First-principles data

Formula & Symmetry & Case & Functional & Remark & Result \\
\hline
NbAs & I41md & free-standing 1.18 nm thick (001) film, 8 atomic layers, unlike faces with the top one Nb-terminated, with 8.3 O atoms/nm² adsorbed in an ordered layer on the top face, 300 K, current along the less conductive in-plane <100> axis & r2SCAN & not checked against measurements & ballistic-limit G/W 4.56 G₀/nm; ballistic conductance per unit area 0.300 ×10¹⁵ S/m²; Sharvin conductance per unit area relative to the bulk value 5.94; CRTA conductivity divided by the bulk value at identical τ 5.41 \\
Ir & Fm-3m, no. 225 & free-standing (111) nanofilm (thickness 0.67 nm), 3 atomic layers thick, top surface covered by an ordered chlorine overlayer at 7.8 atoms nm⁻², T = 300 K, current ∥ [1-21] & PBEsol + non-self-consistent spin-orbit coupling on rescaled r2SCAN geometries & not checked against measurements; the adsorbed atoms are so close that they probably repel and overlap & ballistic-limit G/W 13.4 G₀/nm; ballistic conductance per unit area 1.57 ×10¹⁵ S/m²; Sharvin conductance per unit area relative to the bulk value 0.816; CRTA conductivity divided by the bulk value at identical τ 0.543; ballistic conductance normalised by that of the bare film for the same transport direction 0.792 \\
NiAl & Pm-3m & free-standing 1.21 nm thick (110) film, 6 atomic layers, 300 K, current along [1-10] & r2SCAN & not checked against measurements & ballistic-limit G/W 13.7 G₀/nm; ballistic conductance per unit area 0.875 ×10¹⁵ S/m²; Sharvin conductance per unit area relative to the bulk value 0.851; CRTA conductivity divided by the bulk value at identical τ 0.771 \\
RhAl & Pm-3m & free-standing 0.77 nm thick (111) film, 9 atomic layers, both faces Al-terminated, 300 K, current along [1-21] & PBEsol + non-self-consistent spin-orbit coupling on rescaled r2SCAN geometries & not checked against measurements & ballistic-limit G/W 5.55 G₀/nm; ballistic conductance per unit area 0.557 ×10¹⁵ S/m²; Sharvin conductance per unit area relative to the bulk value 1.28; CRTA conductivity divided by the bulk value at identical τ 1.21 \\
RuSi & Pm-3m, no. 221 & free-standing (111) nanofilm (thickness 0.76 nm), 9 atomic layers thick, Si-terminated top and bottom, current in the [1-21] direction at 300 K & RPBE on rescaled r2SCAN geometries & not checked against measurements & ballistic electrical conductance per unit width with a rigid -0.2 eV shift of the Fermi level 7.38 G₀/nm; ballistic electrical conductance per unit width with a rigid -0.1 eV shift of the Fermi level 7.49 G₀/nm; ballistic electrical conductance per unit width with a rigid +0.1 eV shift of the Fermi level 5.55 G₀/nm; ballistic electrical conductance per unit width with a rigid +0.2 eV shift of the Fermi level 3.84 G₀/nm \\
Al & Fm-3m, no. 225 & free-standing (100) nanofilm (thickness 2.99 nm), conduction along [001] at 300 K, 15 atomic planes thick & RPBE on rescaled r2SCAN geometries & not checked against measurements & ballistic-limit G/W 54.4 G₀/nm; ballistic conductance per unit area 1.38 ×10¹⁵ S/m²; Sharvin conductance per unit area relative to the bulk value 0.905; CRTA conductivity divided by the bulk value at identical τ 0.855 \\
MoP & P-6m2 & free-standing 3.98 nm thick (0001) film, 25 atomic layers, both faces Mo-terminated, 300 K, current along [1-100] & PBEsol + non-self-consistent spin-orbit coupling on rescaled r2SCAN geometries & not checked against measurements & ballistic electrical conductance per unit width with a rigid -0.2 eV shift of the Fermi level 30.6 G₀/nm; ballistic electrical conductance per unit width with a rigid -0.1 eV shift of the Fermi level 31.4 G₀/nm; ballistic electrical conductance per unit width with a rigid +0.1 eV shift of the Fermi level 29.4 G₀/nm; ballistic electrical conductance per unit width with a rigid +0.2 eV shift of the Fermi level 28.7 G₀/nm \\
RuAl & Pm-3m, no. 221 & free-standing (110) nanofilm (thickness 1.9 nm), 9 atomic layers thick, top surface covered by an ordered hydrogen overlayer at 7.9 atoms nm⁻², T = 300 K, current ∥ [1-10] & RPBE on rescaled r2SCAN geometries & not checked against measurements; a slightly lower magnetic state may exist & ballistic electrical conductance per unit width with a rigid -0.2 eV shift of the Fermi level 23.1 G₀/nm; ballistic electrical conductance per unit width with a rigid -0.1 eV shift of the Fermi level 21.8 G₀/nm; ballistic electrical conductance per unit width with a rigid +0.1 eV shift of the Fermi level 18.2 G₀/nm; ballistic electrical conductance per unit width with a rigid +0.2 eV shift of the Fermi level 15.8 G₀/nm \\